First-principles data

Task: estimate the PBEsol ΔSCF on r²SCAN+rVV10 geometries result for an O atom (bonded to S, and to Ru of the surface; one of 2 alike) of intact adsorbed MeSO3H on pristine ruthenium (0001) substrate (adsorbate coverage of 0.99 per nm²) (remark: its lab check passed, but had no case like this; at best metastable, as a reacted form is lower).
Answer: binding energy Eb of the oxygen 1s level with respect to the Fermi energy after calibration to one experimental line 532.74 eV

Q: What does DFT-HSE06 give for an adatom of Mg on free-standing monolayer 2H-WSe2 (remark: not checked against measurements)?
A: The binding energy of the free neutral atom to the sheet (positive if bound) is 0.08 eV.

Q: What does r²SCAN-D4/SMD//B3LYP-D4 with no outer waters give for aqueous complex formation ([Pb(H2O)6]^2+ + C6H4N3^- = [Pb(C6H4N3)(H2O)5]^+ + H2O) (ligand, in any protonation state: benzotriazole) (remark: the same calculation in ωB97M-V/SMD missed its lab check; the method's mean absolute error on like measurements is 8.8 log units)?
A: The lg K for complex formation at 25 °C is 6.1.

Q: What does ωB97M-V//ωB97X-D3(BJ) give for the gas-phase dissociative ionization e⁻ + InMe2(OSiH3) → InMe2⁺ + SiH3O + 2 e⁻ (remark: not checked against measurements)?
A: The thermochemical threshold at 0 K is 10.10 eV.

Q: What does PBE0-D3(BJ)//ωB97X-D3(BJ) give for the gas-phase ligand exchange Cu(iPr-amd) + AlCl3 → CuCl + Al(iPr-amd)Cl2 (iPr-amd: N,N'-diisopropylacetamidinate) (remark: not checked against measurements)?
A: The ΔrH(298 K) is -150.3 kJ mol⁻¹.

Q: What does HISS give for a Be dopant on a C site in 4H-silicon carbide (quasi-cubic (k) C site, total magnetic moment 2 μB for q = +2 and 3 μB for q = +1, metastable configuration for q = +2) (remark: it has rearranged away from the named sites; one charge is never the lowest (negative U); this method missed its lab check)?
A: The (+2/+1) CTL above the VBM is 1.01 eV and the (+2/+1) CTL below the CBM is 2.67 eV.

Task: estimate the PBEsol (partly with r²SCAN force constants) + T-matrix and Boltzmann transport result for a Cu dopant on a Mg site in magnesium oxide (charge state -1, free-carrier scattering neglected, defect concentration 1 × 10²⁰ cm⁻³) (remark: the same calculation in r2SCAN missed its lab check on dopants that give free carriers; the defect's scattering is probably a little low).
Answer: phonon heat conductivity at a temperature of 200 K 62.7 W/mK, phonon heat conductivity at a temperature of 400 K 32.8 W/mK and phonon heat conductivity at a temperature of 600 K 21.4 W/mK

Task: estimate the r²SCAN-D4/SMD//B3LYP-D4 result for the Ga(OH)2(H2O)-OZn(OH)(H2O)2 + HCl reaction in water (Ga-O cleavage, cluster model of In, Ga, Zn or Sn oxide, e.g. IGZO, ITO) (via initial addition of the incoming ligand to the metal, 1 M etchant as a preformed complex, 3 added explicit waters) (remark: this method missed its lab check; the change with temperature is unreliable; the metal has fewer neighbors than in many solids, so may react far more easily than its film; the metal may hold too few waters; ωB97M-V's barriers on metals are below measured ones; forms with a further bridge, which can be much lower, were left out).
Answer: log10 of the Eyring rate constant per bond (s⁻¹) at 80 °C and 1 M preassociated etchant 7.4

Task: estimate the ωB97X-D3(BJ) result for the gas-phase oxidative addition Ru(cod)(CO)2 + SiH4 → RuH(SiH3)(cod)(CO)2 (cod: 1,5-cyclooctadiene) (remark: the path may end in a higher isomer of the product).
Answer: Si–H distance in the product (broken bond) 4.04 Å, MBO of the broken Si–H bond in the product 0.00, interatomic distance R(Ru-Si) of the newly created bond in the product 2.45 Å, BO_Mayer(Ru–Si) of the new bond in the product 0.80, interatomic distance R(Ru-H) of the newly created bond in the product 1.63 Å and BO_Mayer(Ru–H) of the new bond in the product 0.77

Q: What does r²SCAN+rVV10 give for the reaction O-H* + MoO2Cl2 → O-MoO2Cl* + HCl at a full inhibitor layer of HCOOH (bound by HCOOH + OH* → CHO2* + H2O; 4.5 per nm²), less one molecule per cell, on amorphous Al2O3 film surface with an areal OH density of 7.2/nm² (simulation cell cross-section 1.11 nm²) (remark: not checked against measurements; an unconfirmed saddle; one patch of a glass that a learned potential made; the slab has a lower form)?
A: The apparent activation energy relative to the separated reactants is 0.19 eV and the activation barrier relative to the adsorbed state is 1.09 eV.

Task: estimate the r²SCAN+rVV10 result for one Ca atom on free-standing graphene with a single C vacancy whose 3 rim atoms are replaced by N (remark: not checked against measurements).
Answer: trans-sheet penetration energy barrier measured from the as-landed position 5.34 eV

Task: estimate the optB88-vdW//r²SCAN+rVV10 result for butanethiol adsorbed on β-Si3N4(0001) surface terminated with 6.0 Si-H and 6.0 NH groups per nm² (simulation cell cross-section 1.50 nm²) (remark: not checked against measurements).
Answer: molecular E_ads, negative for exothermic adsorption -0.68 eV

Q: What does rev-vdW-DF2 give for the band of the O-H stretch of hydrogen-bonded OH bonded to Si (the higher in wavenumber of 2 such; one mode per cell) at the reacting site before the step O-H* + O-SiH3* → (O)2SiH2* + H2 (earlier: SiH3(NiPr2) binds at O-H and loses NiPr2 as HNiPr2) on amorphous SiO2 surface model (OH coverage = 4.1 nm⁻²) (supercell cross-section 1.5 nm²) (remark: not checked against measurements; one small patch, and a learned potential made the glass)?
A: The integrated IR absorption intensity per cell, polarised along the surface normal is 17 km/mol.

Task: estimate the ωB97X-D3(BJ) result for the SiHCl3···HN(CH3)2 precursor complex on the gas-phase protolysis pathway to SiCl3N(CH3)2 + H2 (singlet state).
Answer: internuclear distance R(H–H) of the bond created by the reaction 2.49 Å and H–H Mayer bond order (bond formed in the reaction) 0.00

Task: estimate the ωB97X-D3(BJ) result for the transition state of the gas-phase reaction Al(CH3CH(CH3)O)(CH3)2 + Si(OCH3)(OSiH3)3 → Al(OSi(OSiH3)3)(CH3CH(CH3)O)(CH3) + C2H6 (singlet path; second reactant: a molecular model of a methoxy group; surface modeled: silica).
Answer: breaking aluminum–carbon bond distance 2.08 Å, MBO(Al–C) for the breaking bond 0.80, breaking carbon–oxygen bond distance 2.17 Å, MBO(C–O) for the breaking bond 0.23, d(Al–O) of the forming bond 1.78 Å and Mayer bond order of the incipient Al···O bond 0.75

Q: What does PBEsol on r²SCAN geometries give for vacancy-mediated migration of Co in ruthenium aluminide (Pm-3m, no. 221) (Ru-substitutional, in a pair with V_Ru, rich limits at Δμi = 0 or zero vacancy formation energy, whichever is reached first, without other compounds) (remark: the same calculation in r2SCAN missed its lab check; an upper bound; diffusion in real samples may be far faster)?
A: The activation energy for diffusion including vacancy formation in the ruthenium-rich limit is 4.11 eV and the activation energy for diffusion including vacancy formation in the aluminum-rich limit is 2.86 eV.

Q: What does r²SCAN+rVV10//rev-vdW-DF2 give for the CCH2CHCCCH2CHC + O → CCHCH2CCCHCHC + OH reaction with all species adsorbed on Ir(111) (remark: not checked against measurements)?
A: The reaction energy at infinite separation of the adsorbed species is 0.09 eV.

Q: What does r²SCAN with HSE06 band edges give for interstitial Cr in HfZrO4 (Cmmm) (remark: a lower state may be missing)?
A: The zero-phonon transition energy for hole capture by the q = +2 defect is 3.50 eV, the relaxation energy for hole capture in charge state +2 is 0.98 eV, the mean energy of the phonons coupled to hole capture by a centre of charge +2 is 62 meV, the lower-bound estimate of the Huang–Rhys parameter S for hole trapping in charge state +2 is 15.7, the classical hole capture barrier from the configuration coordinate diagram (initial charge +2) is 1.62 eV and the luminescence band width at 300 K for capture of a hole by the defect with charge +2 is 0.64 eV.

Task: estimate the r²SCAN with semicore states result for an O atom (bonded to 1 In, 1 Ga and 1 Zn at 1.83 to 2.13 Å) (the lower in coupling of 2 such) in a-InGaZnO (In:Ga:Zn = 2:2:1) (sample 1, generated by quenching, no defect introduced) (remark: such values missed their lab check; a learned potential made the glass).
Answer: ¹⁷O quadrupolar coupling constant C_Q 5.32 MHz

Task: estimate the B2GP-PLYP-D3(BJ)//ωB97X-D3(BJ) result for the gas-phase ion-pair formation e⁻ + Te(NMe2)(OH) → Te(NMe2)⁺ + OH⁻ + e⁻ (remark: not checked against measurements).
Answer: thermochemical threshold at 0 K 8.34 eV

Q: What does DFT-HSE06 give for a Pd dopant on an Al site in aluminum nitride (lowest-energy structure taken separately for each charge) (remark: not checked against measurements)?
A: The relaxation volume ΔV_rel of the 0 charge state is 7.0 Å³, the strain derivative of the formation energy in charge state 0 under tensile biaxial strain in the (001) plane is -122 meV/% and the strain coefficient of the formation energy for uniaxial stress along [100], tension positive, charge state q = 0 is -43 meV/%.

Q: What does DFT-r2SCAN give for Mg on Mo's site in MoSi2 (I4/mmm) (remark: not checked against measurements)?
A: The ΔEf relative to the most stable Mg site (Mo-rich limit set by E_f = 0 for a native defect) is 5.94 eV, the ΔEf relative to the most stable Mg site (Si-rich limit set by E_f = 0 for a native defect) is 0.00 eV and the E_f − E_f,min for Mg sites at mid-range chemical potentials is 1.52 eV.

Task: estimate the DFT-r2SCAN result for the (311) surface of titanium nitride (Fm-3m, no. 225) (15.3 Å slab, with a stepped cut in a cell of 5.18 × 5.98 Å at 107°, for the N atom 1.08 Å below the outermost atom) (remark: r2SCAN probably overstates the clean faces' magnetism).
Answer: Bader effective charge Q -1.80 e and minimum N-Ti distance 2.071 Å

Q: What does ωB97M-V//r²SCAN+rVV10 with a CCSD(T) cluster correction give for the reaction Cl* + H* → HCl(g) (recombinative desorption) at the two atoms of one dimer (Si-Cl and Ge-H) on Si(001)-(2×1) with all other surface sites capped by H (periodic surface cell, 2.36 nm²) (remark: not checked against measurements)?
A: The net reaction energy to the desorbed, separated products is 2.70 eV.